Tl2NiGeO5 (#2) | r²SCAN+U | density: 7.98 g/cm³ | energy above competing phases: 64 meV/atom
TlBiSe2 (#166) | r²SCAN+rVV10 | density: 8.05 g/cm³ | energy above competing phases: -48 meV/atom | cohesive energy: 3.08 eV/atom
Fe4Pt3Ga (#139) | r²SCAN | density: 13.29 g/cm³ | energy above competing phases: 39 meV/atom | cohesive energy: 5.14 eV/atom | states at Fermi level: 0.47 per eV per atom
Lu6HgSnO12 (#146) | HSE06 | density: 9.59 g/cm³
Ba4Zn3Fe2Si3O16 (#4) | r²SCAN | density: 4.81 g/cm³ | energy above competing phases: 12 meV/atom | cohesive energy: 5.54 eV/atom
Rh2Nb4O15 (#15) | r²SCAN | density: 5.57 g/cm³ | energy above competing phases: 117 meV/atom | cohesive energy: 5.86 eV/atom
ScTi4P5 (#194) | r²SCAN+rVV10 | density: 4.08 g/cm³ | energy above competing phases: 37 meV/atom | cohesive energy: 5.53 eV/atom | states at Fermi level: 0.30 per eV per atom
CrGe3 (P42/mnm) | r²SCAN | density: 6.63 g/cm³ | energy above competing phases: 235 meV/atom | cohesive energy: 3.55 eV/atom | states at Fermi level: 0.46 per eV per atom
SrMn3HfN5 (Cmcm) | r²SCAN | density: 6.77 g/cm³ | energy above competing phases: 45 meV/atom | cohesive energy: 5.14 eV/atom | states at Fermi level: 0.17 per eV per atom
LiGaP4O12 (Pbcn) | r²SCAN+rVV10 | density: 2.84 g/cm³ | energy above competing phases: 8 meV/atom | cohesive energy: 5.31 eV/atom
FeAl2Ge (P42/mnm) | r²SCAN | density: 4.88 g/cm³ | energy above competing phases: 108 meV/atom | cohesive energy: 4.01 eV/atom | states at Fermi level: 0.23 per eV per atom
BiMg2Se3F (P21/m) | r²SCAN+rVV10 | density: 4.88 g/cm³ | energy above competing phases: 116 meV/atom | cohesive energy: 3.67 eV/atom
Ba2SnMo2N4 (Cmcm) | r²SCAN | density: 5.21 g/cm³ | energy above competing phases: 156 meV/atom | cohesive energy: 4.86 eV/atom | states at Fermi level: 0.37 per eV per atom
Sn3Si (P-1) | r²SCAN | density: 5.12 g/cm³ | energy above competing phases: 65 meV/atom | cohesive energy: 3.55 eV/atom | states at Fermi level: 0.11 per eV per atom
Sc2SnSiSe6 (#15) | r²SCAN+rVV10 | density: 4.36 g/cm³ | energy above competing phases: 27 meV/atom | cohesive energy: 4.50 eV/atom
Li2Ba4TiTcO6F6 (#139) | r²SCAN+rVV10 | density: 5.91 g/cm³ | energy above competing phases: 53 meV/atom | cohesive energy: 5.68 eV/atom
BaCaAu2As2 (Pnnm) | r²SCAN+rVV10 | density: 8.10 g/cm³ | energy above competing phases: 41 meV/atom | cohesive energy: 4.03 eV/atom | states at Fermi level: 0.03 per eV per atom
Mn5Si3N8 (#81) | r²SCAN | density: 4.57 g/cm³ | cohesive energy: 5.15 eV/atom | states at Fermi level: 0.063 per eV per atom
La3B2 (P4/mbm) | r²SCAN | density: 5.78 g/cm³ | cohesive energy: 5.11 eV/atom | states at Fermi level: 0.51 per eV per atom
TiPd4Cu3 (Im-3m) | r²SCAN | density: 10.07 g/cm³ | energy above competing phases: 83 meV/atom | cohesive energy: 4.39 eV/atom | states at Fermi level: 0.48 per eV per atom
LaAl4Si3 (#2) | r²SCAN | density: 3.17 g/cm³ | energy above competing phases: 81 meV/atom | cohesive energy: 4.24 eV/atom | states at Fermi level: 0.21 per eV per atom
Cs4CuGaPo4 (#23) | r²SCAN+rVV10 | density: 5.61 g/cm³ | energy above competing phases: 45 meV/atom | cohesive energy: 2.80 eV/atom
Bi2NiO5 (#14) | r²SCAN+U+rVV10 | density: 8.94 g/cm³ | energy above competing phases: 45 meV/atom
Cd4Nb2O9 (P-3c1) | r²SCAN | density: 6.64 g/cm³ | energy above competing phases: -4 meV/atom | cohesive energy: 4.92 eV/atom